Relaxed structures from a DFT study of the aqueous cleavage of the Hf-O bond of Hf(OH)3-OY(OH)2(H2O) (a cluster model of doped or mixed HfO2) by HF with H3O⁺; 3 further explicit waters, its parts already together

They can include metastable forms and fragments. Learned potentials proposed many of the starting structures.

An intermediate (1 F, 17 H, 1 Hf, 11 O and 1 Y atoms, charge +1, singlet), relaxed in B3LYP-D4 in a continuum of water:
31
pbc="F F F"
O -2.708 1.674 -1.333
Y -0.934 0.815 0.02
O -2.82 0.542 1.464
O 1.04 1.809 -0.746
O -0.441 -1.328 0.494
Hf 1.625 -2.076 0.121
O 0.859 -2.341 -1.842
O 3.415 -3.071 -0.101
O 1.964 -1.15 1.988
F 0.931 -3.856 0.805
O 2.456 -0.308 -0.682
O 0.269 0.844 2.064
O -1.183 3.104 0.792
O -0.729 -0.262 -2.076
H -3.376 2.272 -0.963
H -3.712 0.504 1.083
H 1.427 2.506 -0.196
H 1.701 1.019 -0.733
H 0.37 -3.155 -2.028
H 4.186 -2.585 -0.424
H 1.817 -1.684 2.782
H -1.075 -1.912 0.05
H -3.18 1.083 -1.942
H -2.79 -0.147 2.147
H 2.878 -0.391 -1.549
H 0.961 0.101 2.1
H 0.727 1.663 2.305
H -0.986 3.812 0.157
H -2.028 3.351 1.201
H -0.114 -1.071 -2.074
H -0.548 0.239 -2.885

The products' complex (1 F, 17 H, 1 Hf, 11 O and 1 Y atoms, charge +1, singlet), relaxed in B3LYP-D4 in a continuum of water:
31
pbc="F F F"
O -0.426 3.303 2.654
Y 0.295 1.889 1.244
O 1.66 -0.049 1.547
O -1.147 0.29 2.141
O 1.382 1.631 -0.886
Hf -0.656 -1.695 -1.518
O -1.584 0.114 -1.845
O 1.252 -1.026 -0.864
O -2.135 -2.968 -2.06
F 0.122 -1.716 -3.4
O -1.246 -1.677 0.496
O -1.432 2.196 -0.292
O 0.466 -3.733 -1.2
O 2.338 3.115 1.5
H -0.16 4.21 2.849
H 1.416 -0.643 2.274
H -2.054 0.584 2.318
H -1.219 -0.517 1.51
H -1.706 0.427 -2.753
H 2.047 -1.429 -1.242
H -2.128 -3.913 -2.255
H 0.96 2.052 -1.65
H 3.158 2.767 1.114
H 1.556 -0.579 0.697
H -1.984 -2.25 0.749
H -2.311 2.396 0.063
H -1.54 1.395 -0.908
H 1.194 -3.757 -0.558
H -0.068 -4.526 -1.034
H 2.58 3.464 2.373
H 1.37 0.644 -1.063

The products' complex (1 F, 17 H, 1 Hf, 11 O and 1 Y atoms, charge +1, singlet), relaxed in B3LYP-D4 in a continuum of water:
31
pbc="F F F"
O 3.241 -2.129 -0.658
Y 1.453 -1.573 0.853
O 3.219 -0.729 2.295
O 1.678 0.685 0.133
O -0.257 -0.687 2.179
Hf -2.138 1.616 -0.685
O -1.677 1.292 1.279
O -2.008 -0.594 -0.993
O -0.214 1.64 -1.401
F -4.114 1.236 -0.701
O -2.434 3.602 -0.511
O 0.106 -1.88 -0.868
O -2.603 1.696 -2.99
O 1.496 -3.421 1.849
H 4.139 -2.227 -0.301
H 3.285 0.223 2.47
H 0.957 1.08 -0.453
H 1.95 1.382 0.748
H -1.731 2.004 1.932
H -2.741 -1.168 -0.724
H 0.056 1.538 -2.323
H -0.83 0.079 1.843
H 1.556 -4.198 2.412
H 3.369 -1.166 3.148
H -1.769 4.302 -0.563
H -1.106 -1.169 -0.953
H 0.059 -2.702 -1.375
H -1.959 2.145 -3.562
H -3.477 2.019 -3.267
H 3.338 -1.609 -1.472
H -0.843 -1.289 2.66

The reactants' complex (1 F, 17 H, 1 Hf, 11 O and 1 Y atoms, charge +1, singlet), relaxed in B3LYP-D4 in a continuum of water:
31
pbc="F F F"
O -1.539 -0.251 -3.65
Y -0.383 -0.306 -1.572
O -2.387 -0.812 -0.46
O 1.888 0.256 -1.943
O 0.501 -0.974 0.393
Hf 1.358 0.316 1.888
O 2.455 1.237 0.424
O 2.668 -1.102 2.473
O -0.375 1.706 1.297
F -2.429 0.148 1.885
O 1.708 1.517 3.456
O 0.099 -2.488 -2.473
O -0.358 -0.624 3.078
O -0.672 1.833 -1.299
H -1.891 -1.05 -4.074
H -3.223 -0.6 -0.902
H 2.205 0.681 -1.083
H 2.076 0.893 -2.649
H 2.597 2.194 0.42
H 2.846 -1.916 1.982
H -1.239 1.277 1.534
H 0.196 -1.836 0.712
H 1.203 2.135 3.999
H -2.453 -0.444 0.484
H -0.458 1.87 0.299
H 0.059 -2.665 -3.426
H 0.871 -2.975 -2.144
H -0.396 -0.387 4.018
H -1.264 -0.393 2.677
H -1.491 2.304 -1.503
H -2.174 0.458 -3.84

An intermediate (1 F, 17 H, 1 Hf, 11 O and 1 Y atoms, charge +1, singlet), relaxed in B3LYP-D4 in a continuum of water:
31
pbc="F F F"
O 0.258 1.407 -1.479
Y -1.073 -0.516 -1.319
O 2.866 -1.581 -0.296
O -1.519 0.122 -3.623
O -0.46 -1.037 0.625
Hf 0.255 0.081 2.057
O -1.515 1.244 2.066
O 1.185 1.589 0.898
O 2.192 -0.76 2.151
F -0.277 -1.021 3.681
O 0.881 1.566 3.852
O -2.682 -2.164 -1.886
O 0.872 -1.617 -2.053
O -2.613 0.896 -0.241
H 0.675 1.563 -0.552
H 2.626 -1.267 0.629
H -1.991 -0.459 -4.24
H -0.879 0.617 -4.158
H -2.246 1.131 0.686
H 2.149 1.659 0.926
H 1.237 -1.421 -2.929
H 2.372 -1.458 2.795
H 3.6 -1.013 -0.575
H -0.174 2.236 -1.735
H 1.529 2.252 3.624
H -2.894 -2.883 -1.269
H 1.206 1.164 4.674
H -2.723 -2.551 -2.776
H 1.642 -1.591 -1.408
H -2.909 1.723 -0.65
H -1.589 2.09 2.528
